Simulation summary

compound; space group; functional; result
NaTa2Te4; C2/m, no. 12; r2SCAN+rVV10; resistivity × MFP, worst axis 65.0 ×10⁻¹⁶ Ω m²
Ta2Nb6V; P-1, no. 2; r²SCAN; resistivity × MFP, worst axis 9.24 ×10⁻¹⁶ Ω m²
Sr2ZnPtO6; R-3; r²SCAN; "resistivity × MFP, worst axis 49.0 ×10⁻¹⁶ Ω m²; transport spin polarization Pt -100 %"
NbV5Sb2; P-4m2; r²SCAN; resistivity × MFP, worst axis 36.6 ×10⁻¹⁶ Ω m²